At the rev-vdW-DF2 level, SiCl on Mo(110) (remark: this method missed its lab check; some starts fell apart, so it may be short-lived) shows a ΔEf (vs. SiH4(g), HCl(g), H2(g)) of -2.44 eV.
According to HSE06 on r²SCAN geometries, an In atom (bonded to 5 O; 3.80 Å from the defect) at an O vacancy (charge +2; the missing O was bonded to 1 In, 1 Ga and 2 Zn; nearest metals Ga at 2.0 Å, Zn at 2.1 Å, Zn at 2.2 Å, In at 2.4 Å and Ga at 3.5 Å) in InGaZnO4 with an amorphous structure (remark: such values missed their lab check, which had only other elements; a learned potential made the glass) has a ¹¹⁵In quadrupolar coupling constant C_Q of -163 MHz.
At the PBEsol level, ordered Sb-for-As substitution (1 per 8 As sites) in gallium monoarsenide (F-43m) (cell formula Ga8As7Sb, SG F-43m, charge 0, shear plane (111), shear direction [11-2], other σij = 0) (remark: not checked against measurements; earlier instabilities weren't tested) shows an ideal shear strength (first maximum of the true stress) of 4.53 GPa, a critical engineering shear strain at the stress peak of 24.5 % and a change in ideal shear strength relative to the pure host of -10.3 %.
According to ωB97M-V/SMD//B3LYP-D4, OH⁻ attack on a GeH(GeH3)2-SiH3 cluster representing SiGe with Ge–Si bond rupture in aqueous medium (3 additional explicit water molecules, 1 M etchant, direct pathway without adduct formation) (remark: this method missed its lab check; the change with temperature is unreliable; ωB97M-V's barriers for Ge and SiGe are far above those from measured etch rates) has a Gibbs free energy barrier at 80 °C (largest rise from the reactants or any preceding minimum) of 134.9 kJ/mol and a common logarithm of the transition-state theory (TST) rate per bond per second in 1 molar etchant at 80 °C of -7.1.
At the HSE06 level, interstitial Ag in rutile TiO2 (P42/mnm) (with the pure elements as reservoirs) (remark: a lower state may be missing; not checked against measurements) shows a formation energy ΔEf with the Fermi level at the center of the bandgap of 3.14 eV, a defect charge state q (EF at midgap) of 1 e, a formation energy at the VBM for charge state +3 of -1.32 eV and a formation energy at the VBM for charge state +1 of 1.44 eV.
At the PBEsol on HSE06 geometries level, interstitial H next to interstitial O in beta-Si3N4 (P63/m) (charge 0, spin 1/2, about C1 symmetry, nucleus: Si with 4 N at 1.73 to 1.74 Å, 2.96 Å from the atom with the most spin) (remark: this charge is never the stable one; the isotropic part lacks core polarization) shows a ²⁹Si isotropic hf coupling (Axx + Ayy + Azz)/3 of -2.46 MHz and an axial spin-dipolar term b of the ²⁹Si A-tensor (A∥ = a_iso + 2b) of -0.49 MHz.
At the r²SCAN+rVV10 level, the reaction Hf-O + HF → Hf-F + H-O of one molecule with one Hf-O bond in amorphous Hf2Si2O5N2 (at one 1.96 Å bond picked for a low product, with the attacked Hf bonded to 6 O, and the leaving O to 2 Hf at an angle of 147° to the bond) (remark: this method missed its lab check on reaction energies; a learned potential made the glass; other bonds change too; the search is unsure in glasses with a metal; the molecule splits at another bond first; the attacked bond doesn't fully break) shows a reaction energy ΔE referenced to the isolated molecule and the bare glass, negative if favorable of -2.71 eV.
At the HISS level, an O_3≡Si• defect near the interface of SiO2 on the polar faces of 4H-SiC (4.6 Å into the amorphous SiO2 from interface 1, the Si face, (0001), of 4H-SiC against SiO2, total charge 0, reaction: Si• + HCl → Si-Cl + H) (remark: one path at one site in one model; a higher saddle may be missing; not checked against measurements) shows an activation barrier in the forward direction of 0.43 eV and a reverse activation energy of 0.73 eV.
At the HSE06 level, Ru_Zr in t-zirconium oxide (atoms exchanged with reservoirs of the pure elements) (remark: a hybrid suits this metal reservoir poorly; not checked against measurements) shows a formation energy at the VBM for charge state -4 of 24.75 eV.
At the RPBE ΔSCF on r²SCAN+rVV10 geometries level, a C atom (in C2H3O; bonded to 3 H and C) of reacted acetic acid (split into C2H3O (on Co and Si) and OH (on Si)) on (111)-oriented CoSi2 with a bare surface ending in the atomic planes Si, Co, Si (adsorbed at an areal density of 0.91/nm²) (remark: its lab check passed, but had no case like this; other products may be lower) shows a C 1s binding energy (referenced to the Fermi level, calibrated to one measured line) of 284.40 eV.
According to TASK on r²SCAN geometries, Si (Fd-3m) with Al on 3.12% of the Si sites (1.5×10²¹ cm⁻³) (periodic array of neutral dopants, at the undoped r2SCAN lattice, no spin-orbit coupling) (remark: not checked against measurements) has a height of the valence-band maximum (VBM) above the Fermi energy of 0.397 eV and a depth of EF below the CB edge of 1.316 eV.
According to transition-state theory on r²SCAN on r²SCAN+rVV10 geometries, one triplet O2 molecule in hydrogenated amorphous silicon carbonitride (a-SiCN:H, 39 at.% H, Si36N22C28H54 cell) (remark: not checked against measurements; the glass is a bond-switching model; the search can miss sites where the gas takes an electron or reacts; uncertain by an order of magnitude or more; a real film may be far more permeable) has a log10 permeability in mol/(m s Pa) at 25 °C (dilute-gas limit, median of 5 cells) of -23.2, a log10 permeability in mol/(m s Pa) at 200 °C (dilute-gas limit, median of 5 cells) of -20.1 and a log10 permeability in mol/(m s Pa) at 400 °C (dilute-gas limit, median of 5 cells) of -18.5.
According to rev-vdW-DF2//r²SCAN+rVV10, the reaction O-[C5H13O2Si]* + MoO2Cl2 → O-MoOCl2(O[C5H13O2Si])* at a full inhibitor layer of trimethoxy(propyl)silane (bound by Si(nPr)(OMe)3 + H* → SiC5H13O2* + CH4O; 2.5 per nm²) on amorphous HfO2 with 6.7 OH per 100 Å² of surface (1.19 nm² of surface per supercell) (remark: not checked against measurements; an unconfirmed saddle; one patch of a glass that a learned potential made) has a transition-state energy relative to the separated reactants of 0.84 eV and an activation barrier from the adsorbed state of 1.18 eV.
According to r²SCAN+rVV10, the reaction Cl(g) → Cl(surface) on copper (100) surface, bare before adsorption, with 11.8 × 10¹⁴ Cl atoms/cm² adsorbed (periodic surface cell, 1.01 nm² in area) (remark: this method missed its lab check; a rebuilt layer, which a real surface needn't reach) has an average reaction energy from zero to this coverage of -3.17 eV.
At the r²SCAN+rVV10 level, SiF4 adsorbed on bare NiAl(110) (coverage 1.08 per nm², intact) (remark: partly dissociated, with a bond stretched by over 18%) shows a shortest bond from adsorbate Si to surface Ni of 2.20 angstrom, a shortest bond from adsorbate F to surface Al of 1.82 angstrom and a largest change in Si–F bond distance upon adsorption of 0.371 angstrom.
At the r2SCAN level, the Σ3 (110) twist grain boundary in fcc Rh shows a largest interstitial void radius, measured to the nearest nucleus of 2.05 angstrom.
According to ωB97M-V/SMD//B3LYP-D4, the second transition state in the aqueous cleavage of the Hf-N bond of Hf(OH)3-NHHf(OH)3 (a cluster model of the oxidised surface of a nitride of Hf) by F⁻ (3 further explicit waters, etchant at 1 mol/L, a path on which the metal first binds the new group; at this point: Hf-N breaks) has a Wiberg bond order between the central Hf and the leaving N of 0.06, an IAO-derived charge of the hafnium center of 1.78 e and a q_IAO(leaving N) of -1.00 e.
At the rev-vdW-DF2 level, SiH4 on Ni/Si-terminated NiSi(111) shows a longest Si-H bond length in the adsorbate of 1.51 angstrom.
At the r2SCAN level, Al on Si's site in α-quartz SiO2 (P3221) (net spin 1 μB at charge 0 and 0 μB at charge -1) (remark: from an extrapolated curve; such values missed their lab check) shows a reorganization energy in charge state 0, from the optimized geometry of charge state -1 of 0.55 eV and a Huang–Rhys factor S for relaxation in charge state 0 from the geometry of charge state -1 of 8.1.
According to LAK, Cu5K2Te5 (Cmcm) (crystal structure from r²SCAN, cell edges a, b, c in order of increasing length) (remark: without dispersion, so weakly bound layers or chains may lie too far apart) has a ballistic-limit conductance per cross-sectional area, current crossing the (111) plane of 0.262 ×10¹⁵ S/m².
At the ωB97X-D3(BJ) level, gaseous BMeCl2 (name: dichloro(methyl)borane) shows a distance between the boron and carbon atoms of 1.557 angstrom, a r(B-Cl) (center to ligand) of 1.753 angstrom, a θ(C–B–Cl) of 121 degrees and a θ(Cl–B–Cl) of 117 degrees.
At the a collision-limit estimate on CCSD(T)//PBE0-D3(BJ) level, the gas-phase reaction VF → V + F (remark: not checked against measurements; a ground state's spin is unsure; a large T1 diagnostic; the program warned about an electronic state) shows an upper bound on log10(k∞/s⁻¹) at 200 °C of -43.3, an upper bound on log10(k∞/s⁻¹) at 300 °C of -33.1 and an upper bound on log10(k∞/s⁻¹) at 400 °C of -25.9.
At the ωB97M-V//ωB97X-D3(BJ) level, the gas-phase ion-pair formation e⁻ + StBu → (CH3)2CS⁺ + CH3⁻ + e⁻ (parent molecule: tert-butanethiyl radical) (remark: not checked against measurements) shows a thermochemical onset at 0 K of 9.77 eV.
At the HISS level, N on O's site in amorphous In-Zn oxide (In:Zn = 1:3) (at an O site originally bonded to Zn at 1.97 Å, Zn at 1.99 Å, Zn at 2.06 Å, In at 2.22 Å) (remark: a learned potential made the glass; not checked against measurements, and a related check on crystals missed; a single hole may be bound too weakly; one site in one model) shows an effective U parameter (correlation energy) of -0.19 eV.